Calculated properties

| Compound | Space group | Case | Method | Remark | Result |
|---|---|---|---|---|---|
| U₂N₂Te | I4/mmm | - | mBEEF | - | near-Fermi-level density of states (DOS, window half-width ≈ 0.2 eV) 1.079 states/eV per atom; spin polarization P close to the Fermi level 100 %; largest on-site spin moment 1.987 μB |
| BiIn3Te6 | P21/m | sheet, 1 layer | HSE06+D3(BJ) | - | computed direct gap Eg,dir 0.980 eV |
| Cu₂PdGeSe₄ | I-42m | As on the Se site (As_Se), substituted fraction x = 1/16 | WC | doubtful: it includes the strain energy of another functional's geometry | substitution energy E_sub 0.50 eV |
| VNiGa intermetallic | P6₃/mmc | (11-20) slab, slab thickness = 8.2 Å | r²SCAN+SOC | - | vacuum work function 4.97 eV |